| compound | symmetry | theory | average electron effective mass [m_e] |
|---|---|---|---|
| PbGeP2 | P3m1 | r2SCAN+D3(BJ) | 0.32 |